First-principles data

Formula; Space group; Method; Theoretical band gap [eV]; expt.
BaGa₂GeSe₆; P1; HSE06; 2.88; BaGa2GeSe6 (R3): band gap 2.81 eV
Ti2GeSi; P21/m; r²SCAN; 0.00; -